{"formula": "RuZrSr2O6", "sg": "No. 12", "xc": "GGA-PBE", "mean separation ⟨d⟩ between strontium and its 8 closest neighbors [Å]": 2.617}